{"formula": "amorphous InGaZnO4", "case": "Zn atom (neighbours O at 1.86, 1.99, 2.13 and 2.20 Å; nearest metal Ga at 2.91 Å; 2.14 Å from the defect) at an O vacancy (charge +2; the missing O was bonded to 2 Ga and 1 Zn; nearest metals Zn at 2.1 Å, Ga at 2.4 Å, Zn at 2.9 Å, Ga at 2.9 Å and In at 3.1 Å)", "xc": "LAK ΔSCF on r2SCAN geometries", "remark": "not checked against measurements; a learned potential made the glass; without the cell's charged background, about 0.2 eV higher per unit of positive charge", "Zn 2p core-level binding energy shift relative to the Zn average in the defect-free film [eV]": 0.44}
{"formula": "amorphous In-Zn mixed oxide with a molar In-to-Zn ratio of 1:5", "case": "Zn atom (neighbours O at 1.97, 2.01 and 2.03 Å; H at 1.67 Å; nearest metal Zn at 2.67 Å; 1.67 Å from the defect) at an O vacancy holding one H (charge +1; as H on metal; the missing O was bonded to 4 Zn; nearest metals Zn at 1.9 Å, Zn at 2.0 Å, Zn at 2.2 Å, Zn at 2.3 Å and Zn at 2.7 Å)", "xc": "r2SCAN ΔSCF", "remark": "not checked against measurements; a learned potential made the glass; without the cell's charged background, about 0.2 eV higher per unit of positive charge", "Zn 2p core-level binding energy shift relative to the Zn average in the defect-free film [eV]": 0.35}